{"formula": "amorphous In-Ga-Zn oxide (In:Ga:Zn = 1:3:2)", "case": "O atom (bonded to 1 In, 1 Ga and 1 Zn; 3.83 Å from the defect) at interstitial H (charge +1; as a hydroxyl; nearest metals Ga at 2.4 Å, In at 2.7 Å, In at 2.7 Å, Ga at 3.0 Å and Zn at 3.3 Å)", "xc": "r2SCAN", "remark": "not checked against measurements; a learned potential made the glass; without the cell's charged background, about 0.2 eV higher per unit of positive charge; with the core hole its sign may differ", "initial-state O 1s binding-energy shift (relative to its element's mean in the defect-free film) [eV]": 0.25, "initial-state O 1s binding-energy shift (relative to the same atom without the defect) [eV]": 0.20}
{"formula": "Si(100)-(2×1) with H-Si-Si-H surface dimers (one H per dimer atom)", "case": "reaction Si-H* + MoO2Cl2 → Si-Cl* + MoHO2Cl at a full inhibitor layer of butylphosphonic acid (bound by BuPO3H2 + H* → PC4H10O3* + H2; 5.1 per nm²), less one molecule per cell,, 1.18 nm² surface unit cell, gas-phase pressure of 10 Pa", "xc": "transition-state theory on rev-vdW-DF2//r2SCAN+rVV10", "remark": "not checked against measurements; with estimated vibrations", "Arrhenius activation energy of desorption of the gaseous product (400 °C) [eV]": 0.90, "log10 of the rate constant of desorption of the gaseous product in s⁻¹ (400 °C)": 10.0}
{"formula": "gas-phase ion-pair formation e⁻ + CuCp(C2H4) → CuCp⁻ + C2H4⁺ + e⁻", "xc": "B2GP-PLYP-D3(BJ)//ωB97X-D3(BJ)", "remark": "not checked against measurements; a structure keeps a stray imaginary mode", "thermochemical threshold energy at 0 K [eV]": 11.38}
{"formula": "one Ru atom on free-standing pristine graphene, at 2% biaxial tension", "case": "where it lands", "xc": "r2SCAN+rVV10", "Bader charge of Ru [e]": 0.49, "Hirshfeld moment of Ru [μB]": 1.72, "net spin moment [μB]": 2, "shortest Ru-C distance [Å]": 2.24}